{"compound": "hexagonal dihafnium sulfide", "space_group": "P6₃/mmc", "system": "uniaxial strain ε = +2.4% along [112̄0]", "method": "HSE03", "calculated band gap [eV]": 0.00}
{"compound": "GaAl3AsSb3", "space_group": "Amm2", "system": "at 4 GPa", "method": "DFT (PBEsol)", "remark": "without LO-TO splitting", "highest Γ-point phonon frequency [cm-1]": 367}